r2SCAN with independent particles and G0W0's gap predicts that Hg8Sb3O4F15 in P-1 (gap: G0W0, wavelength: 589, thickness: 500) has a difference in optical absorption threshold between polarizations of 0.28 eV, an absorption coefficient at 589 nm of 0.00 per μm, a maximum theoretical power conversion efficiency (PCE) of a solar absorber layer 500 nm thick of 0.0 %, a high-frequency dielectric constant ε_∞ in the independent-particle approximation of 3.29 and an Abbe number V_d of 21.7. r2SCAN+rVV10 with independent particles and r2SCAN+rVV10's gap predicts that rhombohedral tin iridium telluride (Sn3Ir2Te3) in R-3, no. 148 (gap: own, wavelength: 589, thickness: 500) has a difference in optical absorption threshold between polarizations of 0.20 eV, an absorption coefficient at 589 nm of 35.10 per μm, a maximum theoretical power conversion efficiency (PCE) of a solar absorber layer 500 nm thick of 4.4 % and a high-frequency dielectric constant ε_∞ in the independent-particle approximation of 18.75. r2SCAN+D4 with independent particles and HSE06's gap predicts that monoclinic lithium titanium sulfide (Li2TiS3) in C2/m, no. 12 has a difference in optical absorption threshold between polarizations of 0.11 eV. r2SCAN+rVV10 with independent particles and HSE06's gap gives monoclinic lithium copper oxide (LiCuO2) in P2_1/c, no. 14 (gap: HSE06, wavelength: 589, thickness: 500) a difference in optical absorption threshold between polarizations of 0.09 eV, an absorption coefficient at 589 nm of 0.00 per μm, a maximum theoretical power conversion efficiency (PCE) of a solar absorber layer 500 nm thick of 11.5 % and a high-frequency dielectric constant ε_∞ in the independent-particle approximation of 8.59. r2SCAN+rVV10 with independent particles and G0W0's gap predicts that tetragonal lithium strontium phosphide (LiSrP) in P4/nmm, no. 129 (gap: G0W0, wavelength: 589, thickness: 100) has a difference in optical absorption threshold between polarizations of 0.46 eV, an absorption coefficient at 589 nm of 6.40 per μm, a maximum theoretical power conversion efficiency (PCE) of a solar absorber layer 100 nm thick of 16.9 % and a high-frequency dielectric constant ε_∞ in the independent-particle approximation of 6.67. r2SCAN with independent particles and HSE06's gap gives orthorhombic Al1 C1 F4 Mg1 N2 Na1 in Pnma, no. 62 (gap: HSE06, wavelength: 546, thickness: 500) a difference in optical absorption threshold between polarizations of 2.52 eV, an absorption coefficient at 546 nm of 0.00 per μm, a high-frequency dielectric constant ε_∞ in the independent-particle approximation of 2.42 and an Abbe number V_d of 47.8. r2SCAN with independent particles and G0W0's gap predicts that tetragonal Cl1 F6 P1 Sr1 in P4/nmm, no. 129 (gap: G0W0, wavelength: 157, thickness: 500) has a difference in optical absorption threshold between polarizations of 0.57 eV, an absorption coefficient at 157 nm of 0.00 per μm, a high-frequency dielectric constant ε_∞ in the independent-particle approximation of 2.08 and an Abbe number V_d of 120.7. r2SCAN with independent particles and G0W0's gap predicts that monoclinic barium calcium molybdenum oxide (Ba3CaMoO7) in P2_1/m, no. 11 (gap: G0W0, wavelength: 589, thickness: 500) has a difference in optical absorption threshold between polarizations of 0.07 eV, an absorption coefficient at 589 nm of 0.00 per μm, a maximum theoretical power conversion efficiency (PCE) of a solar absorber layer 500 nm thick of 0.1 %, a high-frequency dielectric constant ε_∞ in the independent-particle approximation of 4.21 and an Abbe number V_d of 23.6. r2SCAN+D4 with independent particles and HSE06's gap gives monoclinic antimony sulfochloride (SbSCl) in Pm, no. 6 a difference in optical absorption threshold between polarizations of 0.62 eV. r2SCAN with independent particles and HSE06's gap predicts that hexagonal cesium potassium tin phosphide (CsKSn2P2) in P6_3/mmc, no. 194 has a difference in optical absorption threshold between polarizations of 0.99 eV. r2SCAN with independent particles and HSE06's gap gives tetragonal indium tin fluoride (InSnF3) in P4mm, no. 99 (gap: HSE06, wavelength: 589, thickness: 500) a difference in optical absorption threshold between polarizations of 0.06 eV, an absorption coefficient at 589 nm of 0.00 per μm, a maximum theoretical power conversion efficiency (PCE) of a solar absorber layer 500 nm thick of 0.0 %, a high-frequency dielectric constant ε_∞ in the independent-particle approximation of 3.51 and an Abbe number V_d of 15.6. r2SCAN+rVV10 with independent particles and HSE06's gap predicts that orthorhombic Be1 Cs2 Ge1 Se4 in Fddd, no. 70 (gap: HSE06, wavelength: 345, thickness: 500) has a difference in optical absorption threshold between polarizations of 0.08 eV, an absorption coefficient at 345 nm of 8.23 per μm, a maximum theoretical power conversion efficiency (PCE) of a solar absorber layer 500 nm thick of 2.6 %, a high-frequency dielectric constant ε_∞ in the independent-particle approximation of 4.39 and an Abbe number V_d of 16.2. r2SCAN with independent particles and HSE06's gap predicts that BaNb2O4 in Pbcm (gap: HSE06, wavelength: 589, thickness: 500) has a difference in optical absorption threshold between polarizations of 0.27 eV, an absorption coefficient at 589 nm of 13.75 per μm, a maximum theoretical power conversion efficiency (PCE) of a solar absorber layer 500 nm thick of 27.2 % and a high-frequency dielectric constant ε_∞ in the independent-particle approximation of 7.77. r2SCAN with independent particles and HSE06's gap predicts that orthorhombic lithium barium yttrium telluride (LiBaYTe3) in Cmcm, no. 63 (gap: HSE06, wavelength: 589, thickness: 500) has a difference in optical absorption threshold between polarizations of 0.28 eV, an absorption coefficient at 589 nm of 0.09 per μm, a maximum theoretical power conversion efficiency (PCE) of a solar absorber layer 500 nm thick of 12.5 % and a high-frequency dielectric constant ε_∞ in the independent-particle approximation of 6.76. r2SCAN+rVV10 with independent particles and HSE06's gap gives orthorhombic barium cadmium arsenide (Ba2CdAs2) in Cmc2_1, no. 36 (gap: HSE06, wavelength: 589, thickness: 500) a difference in optical absorption threshold between polarizations of 0.42 eV, an absorption coefficient at 589 nm of 9.00 per μm, a maximum theoretical power conversion efficiency (PCE) of a solar absorber layer 500 nm thick of 26.4 % and a high-frequency dielectric constant ε_∞ in the independent-particle approximation of 9.37. r2SCAN with independent particles and HSE06's gap gives orthorhombic B1 K1 O4 Si1 in Pna2_1, no. 33 (gap: HSE06, wavelength: 589, thickness: 500) a difference in optical absorption threshold between polarizations of 0.25 eV, an absorption coefficient at 589 nm of 0.00 per μm, a high-frequency dielectric constant ε_∞ in the independent-particle approximation of 2.46 and an Abbe number V_d of 90.0. r2SCAN with independent particles and HSE06's gap predicts that orthorhombic Cd1 Cl2 S1 Sn1 in Cmcm, no. 63 (gap: HSE06, wavelength: 589, thickness: 500) has a difference in optical absorption threshold between polarizations of 0.30 eV, an absorption coefficient at 589 nm of 0.00 per μm, a high-frequency dielectric constant ε_∞ in the independent-particle approximation of 4.95 and an Abbe number V_d of 15.8. r2SCAN+rVV10 with independent particles and HSE06's gap gives CaSiN2 in Pna21 (gap: HSE06, wavelength: 589, thickness: 500) a difference in optical absorption threshold between polarizations of 0.05 eV, an absorption coefficient at 589 nm of 0.00 per μm, a high-frequency dielectric constant ε_∞ in the independent-particle approximation of 4.25 and an Abbe number V_d of 34.0. r2SCAN with independent particles and G0W0's gap gives tetragonal potassium gallium tin oxide (KGa5Sn8O16) in I-4, no. 82 (gap: G0W0, wavelength: 589, thickness: 500) a difference in optical absorption threshold between polarizations of 0.17 eV, an absorption coefficient at 589 nm of 0.00 per μm, a high-frequency dielectric constant ε_∞ in the independent-particle approximation of 3.27 and an Abbe number V_d of 22.4. r2SCAN with independent particles and HSE06's gap predicts that orthorhombic barium copper indium selenide (BaCuInSe3) in Cmcm, no. 63 (gap: HSE06, wavelength: 589, thickness: 500) has a difference in optical absorption threshold between polarizations of 0.13 eV, an absorption coefficient at 589 nm of 14.65 per μm, a maximum theoretical power conversion efficiency (PCE) of a solar absorber layer 500 nm thick of 24.9 % and a high-frequency dielectric constant ε_∞ in the independent-particle approximation of 8.70. r2SCAN+D4 with independent particles and HSE06's gap predicts that orthorhombic Br9 P1 Te1 in Ima2, no. 46 has a difference in optical absorption threshold between polarizations of 0.47 eV. r2SCAN+D4 with independent particles and HSE06's gap predicts that WO3 in P6mm has a difference in optical absorption threshold between polarizations of 0.15 eV. r2SCAN+rVV10 with independent particles and G0W0's gap predicts that hexagonal cesium potassium lithium antimonide (CsK4LiSb2) in P6_3/mmc, no. 194 (gap: G0W0, wavelength: 589, thickness: 50) has a difference in optical absorption threshold between polarizations of 0.06 eV, an absorption coefficient at 589 nm of 5.97 per μm, a maximum theoretical power conversion efficiency (PCE) of a solar absorber layer 50 nm thick of 13.6 % and a high-frequency dielectric constant ε_∞ in the independent-particle approximation of 5.44. r2SCAN with independent particles and HSE06's gap gives chalcopyrite CdGeP2 in I-42d (gap: HSE06, wavelength: 589, thickness: 500) a difference in optical absorption threshold between polarizations of 0.23 eV, an absorption coefficient at 589 nm of 3.00 per μm, a maximum theoretical power conversion efficiency (PCE) of a solar absorber layer 500 nm thick of 23.9 % and a high-frequency dielectric constant ε_∞ in the independent-particle approximation of 10.06. Measurements on it find an electronic permittivity of 9.85 (chalcopyrite). r2SCAN+rVV10 with independent particles and HSE06's gap gives Li11Si6As5Te22 in C2 (gap: HSE06, wavelength: 589, thickness: 30) a difference in optical absorption threshold between polarizations of 0.02 eV, an absorption coefficient at 589 nm of 24.30 per μm, a maximum theoretical power conversion efficiency (PCE) of a solar absorber layer 30 nm thick of 17.2 % and a high-frequency dielectric constant ε_∞ in the independent-particle approximation of 12.96. r2SCAN+D4 with independent particles and HSE06's gap gives UOCl4 in I4/m a difference in optical absorption threshold between polarizations of 0.23 eV.